DFT results

NbV2Ge2Si4 (Fmm2) was studied in DFT (PBEsol), where its K_0 equals 170 GPa.
stannite-type Cu2HgGeS4 (uniaxially strained by -1% along [100]) was studied in DFT (PBEsol), where its strain energy equals 0.341 meV/atom and its longitudinal stress in uniaxial tension (+) or compression (−) equals -0.477 GPa.
Within vdW-DF2, AlSiO3 (P-31m) (+1% (0001) biaxial strain) is found to have an average electron effective mass of 0.47 m_e.
Within DFT (LDA), Co5Fe3 (Cmmm) is found to have a density of states within about 0.2 eV of the Fermi energy of 0.991 states/eV per atom, a degree of spin polarisation around E_F of -61.32 %, a modulus of rigidity (Hill average) of 79.21 GPa, a Young's modulus E in the Hill approximation of 215.3 GPa, a largest atomic spin magnetic moment of 2.571 μB and a magnetocrystalline anisotropy energy E_MCA (positive favors an easy axis) of 0.004 meV/atom.
CaLaNi4Ge4 (P4/mmm) was studied in hybrid DFT (HSE06), where its calculated energy band gap equals 0.00 eV.
Within DFT (r2SCAN), ZnPbO3 (R32) is found to have a lattice constant a of 5.415 Å, a cell length c of 14.57 Å, a density of 8.631 g/cm³ and an average distance from each atom to its closest neighbor of 2.089 Å.
Within DFT (PBEsol), Mn2Ge (P63/mmc) is found to have a lattice constant a of 4.112 Å, a cell length c of 4.979 Å, a density of 8.315 g/cm³, an average distance from each atom to its closest neighbor of 2.412 Å, a distance from manganese to the closest atom in its first coordination shell of 2.374 Å and a longest Mn bond length in the first coordination shell of 2.680 Å.
KRbCd2Co2Cl12 (C2) was studied in PET-OMat-S (machine-learned potential), where its lowest zone-center optical phonon frequency (negative if imaginary) equals 20.89 cm-1.
Ga6TeSe2S3 (P3m1) (uniaxially strained by +1.5% along [1-100]) was studied in rev-vdW-DF2, where its calculated energy band gap equals 0.00 eV.
Within DFT (r2SCAN), YRu3AlSn (P63/mmc) is found to have a density of 8.197 g/cm³, an average distance from each atom to its closest neighbor of 2.689 Å, a lattice constant a of 5.582 Å and a cell length c of 8.073 Å.
ScPd6Si2 (P-62m) was studied in hybrid DFT (HSE06), where its calculated energy band gap equals 0.00 eV.
Au8Zn2Cd (C2/m) was studied in WC, where its density of states within about 0.4 eV of the Fermi energy equals 0.253 states/eV per atom.